Calculated properties

We ran HSE06 on Ba2CdS3 (space group Pnma) and found that its theoretical E$_g$^dir is 3.055 eV and its hole effective mass (harmonic mean over directions) is 0.748 mₑ.

When Lu2Sc6SbAs7 (space group Imm2) is calculated with PET-MAD-S 1.6 (machine-learned potential), the ΔE$_f$ is -1.5 eV per atom.